r2SCAN+rVV10 gives the reaction PH2* → PH* + H* (decomposition of an adsorbed fragment; the group's H moves to a surface Si atom that is three or more bonds from its site, and its P atom bonds to a surface Si atom that is bonded to its site) at two neighbouring rebonded atoms at a step's foot (Si-PH2 and Si-H) on rebonded SB step model of otherwise clean Si(001)-(2 × 1) (4.73 nm² slab cell) (remark: this method missed its lab check on barriers; a bare dimer is flat rather than buckled in some state; a spin crossing wasn't calculated; the steps were kept buckled, though a level form with spins is lower in some methods) an activation energy of 1.16 eV and a backward reaction barrier of 1.87 eV.

HSE06-D3(BJ)//r2SCAN+rVV10 with a ωB97M-V cluster correction gives the etch step (*N)2(*NH)Si(CH3) + HCl(g) → (*N)2(*NH)SiCl + CH4(g) (HCl replacing CH3) on (0001) face of beta-Si₃N₄ carrying 6.0 NH₂ and 6.0 NH groups per square nanometer (periodic slab with a lateral area of 1.50 nm²) (remark: r2SCAN+rVV10 missed its lab check on barriers; a higher saddle may lie on the way; a proton is already shared or passed in the adsorbed state; the saddle may be that of another motion) an activation energy E_a with respect to the adsorbed reactant state of 2.03 eV and an overall E_a (max. rise from any state to a later one, incl. desorption) of 2.03 eV.

rev-vdW-DF2//r2SCAN+rVV10 predicts that the reaction N-H* + GaMe3 → N-GaMe2* + CH4 (first ligand exchange) on NH₂-covered α-cristobalite SiO₂(101) (coverage 4.9 nm⁻²) (periodic cell with a 1.63 nm² cross section) (remark: r2SCAN+rVV10 missed its lab check on barriers; the surface is metastable, as it has a lower form) has a reaction barrier with respect to the adsorbed initial state of 1.33 eV, a TS energy relative to isolated reactants of 0.34 eV and a reverse barrier from the adsorbed products of 1.60 eV.

RPBE//r2SCAN+rVV10 predicts that the etch step Cl2(g) → Cl (on a further Ge) + Cl (on the site's own Ge), with the surface's Ge-Ge and Ge-Ge parted, and Ge-H formed (the first reaction of Cl2 near the Ge-Ge chain bond of (*Ge)(*GeH)2GeH) on Ge(110), with one H on each top Ge atom (1.36 nm² cell) (remark: r2SCAN+rVV10 missed its lab check on barriers; a lower path may exist; another bond may react more easily) has an activation energy E_a with respect to the adsorbed reactant state of 0.66 eV, a TS energy relative to isolated reactants of 0.67 eV and a ΔE‡_rev of 1.59 eV.